Calculated properties

rhombohedral Cd₂Zn₅Se₇ in R3m / GGA-PBEsol / volume 24.0 Å³ per atom
hexagonal hafnium ditelluride in P6₃mc / HSE06+D3(BJ) (remark: doubtful: it includes the strain energy of another functional's geometry) / formation energy -0.94 eV per atom
cubic Fe₃NiN₄ in P4̄3m / r²SCAN / density of states within about 0.2 eV of the Fermi level 0.590 states/eV per atom
orthorhombic Mn₂SnPb₃ in Fmm2 / rev-vdW-DF2 / density of states within about 0.2 eV of the Fermi level 0.726 states/eV per atom / spin polarisation near the Fermi level -13.63 % / largest spin moment on one atom 2.863 μB
hexagonal CaNiSi₂ in P6₃/mmc, uniaxially strained by -1% along [0001] / HSE06 / volume 17.2 Å³ per atom
monoclinic Cd₂Si₂PAs₃ in Cm, P1-type order, 50% pairs of dissimilar atoms / GAM (remark: doubtful: it includes the strain energy of another functional's geometry) / energy relative to the C2 order 93.42 meV/atom
rhombohedral CsErTe₂ in R3̄m / GGA-PBEsol / density of states within about 0.2 eV of the Fermi level 2.183 states/eV per atom / mean Fermi velocity 0.465 10⁵ m/s / spin polarisation near the Fermi level -85.96 % / largest spin moment on one atom 2.591 μB
monoclinic MgBePbSiAs₄ in C2 / GGA-PBEsol / formation energy -0.11 eV per atom
trigonal V₂SnO₆ in P3̄1m, spin polarization neglected / HSE06 / calculated band gap 0.00 eV
tetragonal Eu₂Au₄AgSn₃ in P4̄m2 / PET-OMat-S (machine-learned potential) (remark: without LO-TO splitting) / highest zone-center phonon frequency 180 cm⁻¹
orthorhombic MnPt₄Li₃ in Pmmm / HSE06 / density of states within about 0.2 eV of the Fermi level 0.244 states/eV per atom / spin polarisation near the Fermi level -4.64 % / largest spin moment on one atom 4.392 μB
BaCuSbTe3 in P21/m / HSE06 / formation energy -0.77 eV per atom
tetragonal BaAuZn₂Ga in I4mm / MACE-MPA-0 (machine-learned potential) (remark: without LO-TO splitting) / highest zone-center phonon frequency 142 cm⁻¹
orthorhombic Cs₂PdS₂ in Immm, with the lattice vectors of Cs₂PdSe₂ / LAK (remark: doubtful) / hole mass (harmonic mean over directions) 1.631 m_e
Zr2PdCu in P4/mmm, +2% uniaxial strain along [110], other dimensions held / r²SCAN / calculated band gap 0.00 eV
orthorhombic Mo₂IrPt₅ in Amm2, +2% (001) biaxial strain / r²SCAN / volume 15.5 Å³ per atom